Calculated properties

compound  case  theory  remark  result
amorphous In-Ga-Zn-O (In:Ga:Zn = 1:2:1)  O atom (bonded to 1 In and 2 Ga at 1.83 to 2.13 Å), melt-quench model no. 3, without defects  LAK on r2SCAN geometries  such values missed their lab check; a learned potential made the glass  oxygen-17 quadrupolar coupling C_Q 3.21 MHz
bare Cu(111)  reaction HfCp(NMe2)3 → Hf(C5H5)(NMe2)2* + NMe2* (HfCp(NMe2)3 = (cyclopentadienyl)tris(dimethylamido)hafnium), 0.88 nm² cell  r2SCAN+rVV10  crowded by its periodic images  net Bader charge of the reacting Hf atom at the TS 2.19 e; net Bader charge of the reacting N atom at the TS -1.11 e
gaseous GaMe2(SH)  name: dimethyl(sulfanyl)gallium  binary-encounter-Bethe (BEB) theory on Hartree-Fock orbitals with an ωB97M-V threshold  not checked against measurements  electron-impact ionization rate constant (Maxwellian EEDF, Te = 2 eV) 3.8e-16 m³/s; electron-impact ionization rate constant (Maxwellian EEDF, Te = 3 eV) 3e-15 m³/s; electron-impact ionization rate constant (Maxwellian EEDF, Te = 5 eV) 1.9e-14 m³/s; electron-impact ionization rate constant (Maxwellian EEDF, Te = 10 eV) 9.4e-14 m³/s
shorted FeCAP made of (111)-oriented Pca21 ZrO2 and (0001)-oriented, nitrogen-terminated WN electrodes  single-domain ferroelectric 6 cation planes thick, misfit taken up by straining NiAs-type WN, abrupt interfaces, taking P = 0 for cubic fluorite, P directed from plane 1 toward the opposite interface  r2SCAN+rVV10  not checked against measurements; an electrode reconstructed  average atoms-in-molecules (AIM) charge per cation in cation layer 1 2.67 e; average atoms-in-molecules (AIM) charge per cation in cation layer 2 2.68 e; average atoms-in-molecules (AIM) charge per cation in cation layer 3 2.69 e; average atoms-in-molecules (AIM) charge per cation in cation layer 4 2.68 e; average atoms-in-molecules (AIM) charge per cation in cation layer 5 2.69 e; average atoms-in-molecules (AIM) charge per cation in cation layer 6 2.65 e
wurtzite-type GaN doped with zinc on 2.08% of the cation sites and oxygen on 2.08% of the anion sites  relaxed lattice parameters and positions (zero stress), one Ga47ZnN47O SQS, no configurational averaging  DFT (LDA)  the same calculation in r2SCAN+rVV10 missed its lab check  basal-plane high-frequency permittivity ε∞,11, 3 ∥ c 5.64; high-frequency dielectric constant parallel to the c axis 5.81
perovskite SrTiO3 with 1 Sc for Ti and 1 Nb for Ti in 4 formula units  lowest arrangement found, stress-free, space group P1  HSE06 on r2SCAN+rVV10 geometries  not checked against measurements  calculated band gap 3.78 eV
one V atom on free-standing graphene with a divacancy whose 4 rim atoms each carry one H  -  RPBE on r2SCAN+rVV10 geometries  not checked against measurements; assumes that the spin changes freely; leaving the opening costs more  barrier to cross the sheet from its landing position 0.92 eV
gas-phase dissociative ionization e⁻ + SiH(NHtBu)2 → Si(NHtBu)2⁺ + H + 2 e⁻  -  B2GP-PLYP-D3(BJ)//ωB97X-D3(BJ)  not checked against measurements  thermochemical threshold at 0 K 8.97 eV